DFT results

Calculations on KLiSO$_4$ (P6$_3$) with DD-r2SCANH yield a theoretical band gap of 10.2 eV.